First-principles data

* cubic ScS(100)/orthorhombic BaSiO<sub>3</sub>(001): r²SCAN+rVV10 shortest film–substrate distance 2.11 angstrom, interface dipole potential step ΔV 1.87 eV
* Ti4GeN3 (space group P63/mmc), partner: Al(111), face: (0 0 1): r2SCAN meta-GGA W<sub>adh</sub> with Al(111) (DFT, r²SCAN) 4.12 J m⁻²
* tetragonal BaS<sub>3</sub>(001)/cubic InP(110) heterointerface, coincidence cell 3: r²SCAN+rVV10 with HSE06 band edges valence band discontinuity ΔE<sub>v</sub> (positive if higher in the film) -0.704 eV, conduction band discontinuity ΔE<sub>c</sub> (positive if higher in the film) 0.366 eV
* Ti<sub>4</sub>GaC<sub>3</sub> (space group P6<sub>3</sub>/mmc, No. 194): r2SCAN meta-GGA bulk modulus 187 GPa